Simulation summary

When the neutral Si vacancy (VSi) in orthorhombic Co4Zr3Ge2Si2 (Immm) (supercell size: 33 atoms, reference: pure elements) is calculated with r2SCAN+rVV10, the E_form is 4.30 eV. We ran SevenNet-0 (machine-learned potential) on the neutral Ca vacancy (VCa) in tetragonal InCa4Sb (P4/mmm) (supercell size: 24 atoms, reference: pure elements) and found that its E_form is 1.44 eV. We ran HSE06 on the neutral O vacancy (VO) (2-fold site) in rhombohedral Mo2BaK2O8 (R-3m) (supercell size: 26 atoms, reference: pure elements) (remark: doubtful: it includes the strain energy of another functional's geometry) and found that its E_form is 4.76 eV. We ran r2SCAN on a neutral Ba vacancy in Ba2Au4Ga3Sn (P-4m2) (30-atom cell, from the pure elements) and found that its E_form is 3.40 eV. When a neutral Al-on-Ru antisite in RuCo2PtAl4 (Cmmm) (32-atom cell, from the pure elements) is calculated with PBEsol, the E_form is 1.92 eV. When a neutral Mg-on-Ta antisite (next to 12 Fe, 1 Mg and 3 Ta) in MgTa3Fe8 (P3m1) (36-atom cell, from the pure elements) is calculated with MACE-MPA-0 (machine-learned potential), the E_form is 1.11 eV. When the neutral Cu vacancy (VCu) (4-fold site) in orthorhombic Cu2MgO4 (Imma) (supercell size: 28 atoms, reference: pure elements) is calculated with LDA (remark: doubtful: it includes the strain energy of another functional's geometry), the E_form is 4.27 eV. We ran r2SCAN on a neutral Al-on-Y antisite (AlY) (next to 5 Al, 6 Y and 4 Zn) in orthorhombic Al3Zn2Y3 (Cmcm) (supercell size: 48 atoms, reference: pure elements) and found that its E_form is 1.31 eV. When a neutral Ti vacancy (site 1 of 4) in Ti5Mo3C2N2 (C2) (36-atom cell, from the pure elements) is calculated with r2SCAN+SOC (remark: doubtful: it includes the strain energy of another functional's geometry), the E_form is 3.17 eV. We ran rVV10 on the neutral Hf vacancy (VHf) (next to 6 Te) in trigonal TaHf2Se3Te3 (P3m1) (supercell size: 36 atoms, reference: pure elements) and found that its E_form is 3.59 eV. When a neutral Sb-on-Ga antisite (SbGa) in tetragonal Ga2Ni5Sb (I4/mmm) (supercell size: 32 atoms, reference: pure elements) is calculated with PBEsol, the E_form is 1.67 eV. When a neutral Ag vacancy in RbKAgP (Amm2) (32-atom cell, from the pure elements) is calculated with r2SCAN, the E_form is 1.59 eV. We ran PBEsol on the neutral Ru vacancy (VRu) (site 1 of 2) in orthorhombic AuRu2Y5 (Fmmm) (supercell size: 32 atoms, reference: pure elements) and found that its E_form is 1.09 eV. We ran HSE06+D3(BJ) on the neutral S vacancy (VS) (3-fold site) in trigonal Bi2Sb4S2Te7 (P3m1) (supercell size: 45 atoms, reference: pure elements) (remark: doubtful: it includes the strain energy of another functional's geometry) and found that its E_form is 1.77 eV. When a neutral Au-on-Br antisite (AuBr) in rhombohedral AuBa2O2Br (R-3m) (supercell size: 24 atoms, reference: pure elements) is calculated with SCAN (remark: doubtful: it includes the strain energy of another functional's geometry), the E_form is 3.44 eV. When a neutral In-on-Ga antisite (InGa) (site 1 of 3) in trigonal Ga3In3Se5Te (P3m1) (supercell size: 48 atoms, reference: pure elements) is calculated with HSE06+D3(BJ) (remark: doubtful: it includes the strain energy of another functional's geometry), the E_form is 0.18 eV. When a neutral Ti-on-Au antisite (TiAu) (next to 8 Au, 2 Ti and 2 Zr) in monoclinic Au6TiZr (C2/m) (supercell size: 32 atoms, reference: pure elements) is calculated with r2SCAN+SOC (remark: doubtful: it includes the strain energy of another functional's geometry), the E_form is 0.01 eV. When a neutral As-on-Sb antisite (AsSb) in a sheet of SbAsO3 (supercell size: 30 atoms, reference: pure elements) is calculated with LDA (remark: doubtful: it includes the strain energy of another functional's geometry), the E_form is 0.26 eV. When a neutral native Sb interstitial (Sb_{i}) in monoclinic Au3Sb2 (P2_1/c) (antimony-rich, 30 atoms/cell) is calculated with PBEsol (remark: doubtful: the cell, or its vacuum, may be too small for this result), the E_form is 0.51 eV. When the neutral Cl vacancy (VCl) in orthorhombic TiClI2 (Ama2) (supercell size: 32 atoms, reference: pure elements) is calculated with rVV10 (remark: doubtful), the E_form is 3.21 eV. When the neutral Ne interstitial (Ne_{i}) in tetragonal Al2Zn2Y (I4/mmm) (supercell size: 25 atoms, reference: pure elements) is calculated with r2SCAN+D3(BJ), the E_form is 4.33 eV. When a neutral Co-on-Ru antisite (CoRu) (site 2 of 2) in tetragonal Al6Ni2CoRu3 (I4/mmm) (supercell size: 24 atoms, reference: pure elements) is calculated with PBEsol, the E_form is 0.30 eV. When a neutral C vacancy (next to 6 Ti) in Ti2W2C3 (R3m) (28-atom cell, from the pure elements) is calculated with PET-OMat-S (machine-learned potential), the E_form is 1.87 eV. When the neutral Te vacancy (VTe) (next to 2 Ga) in triclinic BiSb2GaTe6 (P1) (supercell size: 30 atoms, reference: pure elements) is calculated with rVV10, the E_form is 0.99 eV.